First-principles data

Compound, Space group, System, Theory, Remark, Result, lab value
LaFeO₃, "Imma, #74", -0.8% biaxial strain in the (001) plane, r²SCAN, -, a-axis lattice constant 5.493 angstrom; length of lattice vector b 7.809 angstrom; cell parameter along the c axis 5.637 angstrom; ρ 6.668 g/cm³; mean nearest-neighbour (NN) spacing 2.078 angstrom; shortest La nearest-neighbour distance 2.374 angstrom, "unstrained LaFeO3 (orthorhombic, Pnma): density = 6.63 g/cm³"
Ni3CuO, Pm-3m, -, BEEF-vdW, -, VRH Poisson's ratio 0.378; longitudinal acoustic velocity (polycrystalline average) 5.236 km/s; transverse wave speed cT in a polycrystalline solid 2.321 km/s; θD from the mean sound velocity 349.4 K, -
CsInBiH, "P3m1, #156", -2% biaxial strain in the (0001) plane, GGA-PBEsol, -, median optical transition energy 2.468 eV; strain energy 4.992 meV/atom; mean biaxial stress (tension positive) -1.190 GPa, -
C₁₄H₈Se₂, "P2₁/c, #14", "+2% biaxial strain in the (100) plane, other dimensions held", DFT-LDA, -, electron effective mass m* 2.25 mₑ, -
MgZn₂SeTe₂, "Immm, #71", -, HSE, doubtful: it includes the strain energy of another functional's geometry, E_form -0.6 eV atom⁻¹, -
VNb₃C₂N₂, "P3m1, #156", -, SevenNet-l3i5 (machine-learned potential), -, bulk modulus B0 298 GPa, -
CoAg, "R3̄m, #166", +0.8% biaxial strain in the (0001) plane, r²SCAN, -, net magnetic moment μ 0.9 μB/atom, -
TiNbW2C3, Cm, -, r²SCAN, -, a-axis lattice constant 10.19 angstrom; length of lattice vector b 3.074 angstrom; cell parameter along the c axis 5.291 angstrom; ρ 11.13 g/cm³; mean nearest-neighbour (NN) spacing 2.112 angstrom; β angle of the conventional unit cell 101.4 degrees, -
Ta₂IrO₆, "P3̄m1, #164", -, SevenNet-l3i5 (machine-learned potential), without LO-TO splitting, ω_max(Γ) 676 cm-1, -
NaAu₃VTe₄, "P4̄3m, #215", -, SevenNet-0 (machine-learned potential), -, lowest optical-branch frequency at the BZ center (negative for an imaginary mode) -42.78 cm-1, -
CdZn₃O₄, "R3̄m, #166", -, AK13, -, median optical transition energy 7.954 eV, -
CuAlGaTe₄, "P222, #16", -, HSE, -, DOS near EF (about ±0.2 eV) 0.383 states/eV per atom, -